Calculations on Se_Cl in a sheet of CoO8Cl2 (sublattice concentration 1/6) with DFT-HSE06 yield a calculated highest occupied to lowest unoccupied eigenvalue gap of 0.940 eV, a net spin magnetisation per cell of 10 μ_B and a maximum site-projected spin moment of 3.128 μ_B.
Calculations on Ga_Si in tetragonal Ni2ZrSi2 in I4/mmm (x_Ga = 5.56%) with DFT-r2SCAN yield a cell length a of 3.757 Å, a c-axis length of 9.656 Å, an average distance from the impurity site to the 5 nearest atoms of 2.336 Å and a change in cell volume per atom of 0.497 %.
With SevenNet-0 (machine-learned potential), we obtain for the (001) surface of tetragonal YCa8 in I4/mmm (8.2 Å thick) a surface energy γ of 0.29 J/m2.
With vdW-DF, we obtain for Cd substituting for Zn (next to 6 Ag and 4 Zn) in SrAg7Zn5 in C2 (1 in 10) a DOS within ~0.4 eV of EF of 0.337 states/eV per atom.
Calculations on neutral Va_N (site 1 of 3) in hexagonal VNb4N5 in P-6m2 (40-atom supercell) with vdW-DF2 yield a DOS within ~0.4 eV of EF of 0.259 states/eV per atom.
Calculations on the (311) surface of cubic InPd3 in Pm-3m (6.0 Å thick) with r²SCAN+SOC yield a calculated band gap Eg of 0.00 eV.
Calculations on a neutral Sc vacancy in Sc4TiAl3 in P4/mmm (32-atom cell) with DFT-PBEsol yield a mean radial shift ⟨Δr⟩ of the defect's first neighbours (negative if inward) of -0.204 Å and a greatest distance moved by any host atom of 0.349 Å.
With optB86b-vdW, we obtain for the (110) surface of tetragonal BiLi in P4/mmm (21.3 Å thick) a vacuum work function of 3.91 eV.
Calculations on a thin film exposing the (100) face of Rh8V (~8 Å slab cut parallel to {110} of the cubic parent structure, with Co occupying the outermost Rh sites) with DFT (LDA) (remark: doubtful) yield a DOS within ~0.2 eV of EF of 1.615 states/eV per atom, a spin polarization around the Fermi energy of -30.70 % and a maximum site-projected spin moment of 1.903 μ_B.
With vdW-DF-cx, we obtain for the (110) surface of L21 AlFe2Mn (6.0 Å thick) (remark: not the ground state) a DOS within ~0.2 eV of EF of 1.653 states/eV per atom, a spin polarization around the Fermi energy of 14.25 % and a maximum site-projected spin moment of 1.737 μ_B.
With DFT-PBEsol, we obtain for Pb_Sn (site 3 of 4) in tetragonal Sn9La2Mg in P4/mmm (sublattice concentration 1/18) a substitution energy E_sub of 0.25 eV.
Calculations on monoclinic Cu3Au2Ni4 in C2/m with EAM (force field) yield a Debye temperature from elastic constants of 256.0 K.
Calculations on tetragonal NiRb2Br4Cl2 in I4/mmm with DFT-HSE06 yield a calculated largest energy gap near the Fermi level of 0.798 eV and a calculated highest occupied to lowest unoccupied eigenvalue gap of 0.798 eV.
Calculations on the (101) surface of tetragonal In4PdY5 in P4/mmm (6.9 Å thick) with DFT-HSE06 yield a DOS within ~0.2 eV of EF of 0.556 states/eV per atom.
With DFT-PBEsol, we obtain for a vanadium atom occupying a gallium lattice site in GaSb-I (sublattice concentration 1/16) a net spin magnetisation per cell of 2 μ_B and a maximum site-projected spin moment of 1.936 μ_B.
With PET-OMat-S (machine-learned potential), we obtain for the (10-10) surface of Ca3Pt2In3 in P-62m (12.7 Å film) a surface energy γ of 0.75 J/m2.